Crystal & Symmetry & Functional & Width of hyperbolic range [eV] & Mean interband ε2 from 800 to 2500 nm \\
\hline
Al3Pd2Sr & Cmcm, no. 63 & r2SCAN & 0.00 & 33 \\
Al6Ag4Ba & P-6m2, no. 187 & r2SCAN & 0.00 & 54 \\
YScGa & P-62m & r2SCAN & 0.00 & 25 \\
Al2AgMg8 & Immm, no. 71 & r2SCAN & 0.00 & 54 \\
Pd2CaSi2 & P4/nmm, no. 129 & r2SCAN & 0.00 & 39 \\
NiSrPN & P4/nmm, no. 129 & r2SCAN & 0.45 & 3.9 \\
AlRhYb & Pnma, no. 62 & r2SCAN & 0.00 & 47 \\
ZnRh4La2Si3 & P-4m2, no. 115 & r2SCAN & 0.00 & 38 \\
NiNb3B7 & Cmcm, no. 63 & r2SCAN & 0.00 & 43 \\
Pd3NiTi8 & P4/mmm, no. 123 & r2SCAN & 0.00 & 39 \\
AgIr2Mg3Y3 & P-62m, no. 189 & r2SCAN & 0.00 & 43 \\
Ca2Ni3IrSb4 & P-4m2 & r2SCAN & 0.00 & 32 \\
InAu4Sc & C2/m, no. 12 & r2SCAN & 0.00 & 32 \\
Sn2Ca & Cmmm, no. 65 & r2SCAN & 0.00 & 59 \\
LaMg6In6 & Immm & r2SCAN & 0.00 & 61 \\
CaPd8 & I4/mmm & r2SCAN & 0.00 & 41 \\
Al9Zn2La3 & Immm, no. 71 & r2SCAN & 0.00 & 49 \\
Ga2ZnNi2 & P-3m1, no. 164 & r2SCAN & 0.00 & 18 \\
InAuNb4 & Cmmm, no. 65 & r2SCAN & 0.00 & 41 \\
Pd9Ti2Y & P4/mmm, no. 123 & r2SCAN & 0.00 & 20 \\
Bi2Pd7Ca & I4/mmm, no. 139 & r2SCAN & 0.00 & 40 \\
Sr3Ni & Cmcm & r2SCAN+rVV10 & 0.00 & 32 \\
AlCa & Cmcm, no. 63 & r2SCAN & 0.49 & 21 \\
Ir8MgY3 & R3m, no. 160 & r2SCAN & 0.00 & 61 \\